Simulation summary

Q: What does B3LYP-D4/C-PCM with no outer waters give for aqueous [Co(H3SiO4)(OH)(H2O)4]⁺ (octahedral, singlet, ligand bound by 1 O, protonated at O ×3; ligand, in any protonation state: silicate)?
A: The O-H bond length of the most positive H is 0.974 Å, the zero-point energy is 436.6 kJ/mol and the coordination number of Co is 6.